DFT results

- Mn2B (space group I4/mcm): r2SCAN lattice constant a 5.021 Å, c lattice constant 4.070 Å, volumetric mass density 7.811 g/cm^3, average nearest-neighbour interatomic distance 2.110 Å, mean interatomic distance between manganese and its 15 nearest neighbouring atoms 2.446 Å; vs experimental value: a = 5.149, c = 4.209 Å (tetragonal), density 7.2 g/cm³ (CuAl2 type, directly measured, not X-ray, direct density measurement)
- La4Sc (space group R-3m), at 2 GPa: r2SCAN lattice constant a 3.580 Å, c lattice constant 43.23 Å, volumetric mass density 6.237 g/cm^3, average nearest-neighbour interatomic distance 3.459 Å